Calculated properties

When ZrO2:Ti (Pca2₁, Ti on 6.25% of cation sites) (single-domain (111) epitaxial film at +1% in-plane biaxial strain, single Zr30Ti2O64 SQS, 1 ∥ long axis, 3 ∥ polarization defined relative to the fluorite phase) is calculated with r2SCAN+rVV10 (remark: not checked against measurements), the elastic constant C44 is 81 GPa, the elastic constant C55 is 66 GPa and the elastic constant C66 is 110 GPa.
When polar orthorhombic (Pca21) HfO2 with Ni on 6.25% of the cation sites and compensating vacancies on 3.12% of the O sites (stress-free, one quasi-random Hf30Ni2O62 cell, single domain, axis 1 the long one and 3 along the polarization as counted from fluorite) is calculated with LDA (remark: not checked against measurements; the gap is narrow, which makes responses unsure), the elastic constant C44 is 80 GPa, the elastic constant C55 is 85 GPa and the elastic constant C66 is 113 GPa.
We ran r2SCAN+rVV10 on HfO2:Ce (Pca2₁, Ce on 3.12% of cation sites) (cell and ions relaxed to zero stress, single Hf31CeO64 SQS cell, single-domain state, 1 along the long axis, 3 along P measured from the fluorite phase) (remark: not checked against measurements) and found that its elastic constant C44 is 98 GPa, its elastic constant C55 is 97 GPa and its elastic constant C66 is 138 GPa.
When polar orthorhombic (Pca21) ZrO2 with Ce on 12.5% of the cation sites ((001) film at +2% biaxial strain, one quasi-random Zr28Ce4O64 cell, single domain, axis 1 the long one and 3 along the polarization as counted from fluorite) is calculated with r2SCAN+rVV10 (remark: not checked against measurements), the elastic constant C44 is 76 GPa, the elastic constant C55 is 60 GPa and the elastic constant C66 is 88 GPa.